Simulation summary

- (101) α-cristobalite SiO₂ bearing 4.9 NH₂ groups per nm², etch step (*O)3Si(NH2) + H2O(g) → (*O)3Si(OH) + NH3(g) (H2O replacing NH2), 1.63 nm² cell: r²SCAN+rVV10 (remark: not checked against measurements; a better way to the gas may need less; the surface is metastable, as it has a lower form) desorption energy of the gas-phase product 0.29 eV
- Si(110) with a monolayer of H (one on each outermost Si atom), etch step (*Si)(*SiH)2SiH + Br(g) → (*Si)(*SiH)2Si• + HBr(g) (Br• taking H), 1.25 nm² cell: HSE06-D3(BJ)//r²SCAN+rVV10 with a CCSD(T) cluster correction (remark: not checked against measurements) desorption energy of the gas-phase product 0.13 eV
- hydroxylated α-Al2O3(0001), with 5.1 terminal OH and 5.1 bridging OH per nm², reaction O-H* + InMe3 → O-InMe2* + CH4 (first ligand exchange), 1.37 nm² cell: rev-vdW-DF2//r²SCAN+rVV10 (remark: not checked against measurements; includes a rearrangement after desorption) desorption energy of the gas-phase product -0.42 eV
- bare hex-La₂O₃(0001), etch step *OH + *OH → *O + H2O(g) (H2O forming from OH and a neighbouring OH; once the site has reacted with 2 HF), 1.20 nm² cell: RPBE//r²SCAN+rVV10 (remark: not checked against measurements; other bonds change too) desorption energy of the gas-phase product 0.36 eV
- amorphous Si2N2O with 1.7 NH2, 3.4 OH and 3.4 NH per nm², etch step (*N)(*O)2Si(NH2) + HF(g) + NH3(g) → (*N)(*O)SiF(NH2) + *OH + NH3(g) (HF breaking the Si-O back bond, with NH3 as the proton's relay), at the Si that starts bonded to O at 1.63, O at 1.64, N at 1.71 and N at 1.72 Å, whose 1.63 Å bond breaks, 1.18 nm² cell: rev-vdW-DF2//r²SCAN+rVV10 (remark: not checked against measurements; a better way to the gas may need less; its edge-sharing tetrahedra may be unusually reactive; one patch of a glass that a learned potential made; one site of one small amorphous model; the surface is metastable, as it has a lower form) desorption energy of the gas-phase product 0.85 eV
- Si₀.₅Ge₀.₅(100)(2×1) with two F per dimer (one on each atom), etch step (*Si)SiF3 + *Ge-F → *Si-*Ge + SiF4(g), where the two that stay were already bonded before the step (SiF4 leaving, with a neighbour's F; once the site has reacted with 2 F2), at the Si that starts bonded to F at 1.56, F at 1.58, F at 1.60 and Si at 2.33 Å, whose 2.33 Å bond breaks, 1.22 nm² cell: HSE06-D3(BJ)//r²SCAN+rVV10 with a ωB97M-V cluster correction (remark: r2SCAN+rVV10 missed its lab check on desorption; includes a rearrangement after desorption; may include the relief of strain in an etched pit; one random arrangement of the alloy) desorption energy of the gas-phase product -0.11 eV
- β-Si3N4(0001) with 6.0 NH2 and 6.0 NH per nm², etch step (*N)2(*NH)Si(NH2) + HF(g) + H2O(g) → (*N)(*NH)SiF(NH2) + *NH + H2O(g) (HF breaking the Si-N back bond (to *N), with H2O as the proton's relay), 1.50 nm² cell: ωB97M-V//r²SCAN+rVV10 with a CCSD(T) cluster correction (remark: not checked against measurements; a better way to the gas may need less) product desorption energy 0.51 eV
- Ge(111), with one H on each top Ge atom, etch step (*Ge)SiCl3 + Cl(g) → *Ge• + SiCl4(g) (Cl• breaking the last Si-Ge back bond, from the Si side), 1.25 nm² cell: HSE06-D3(BJ)//r²SCAN+rVV10 (remark: not checked against measurements; its electronic state is in doubt) product desorption energy 0.43 eV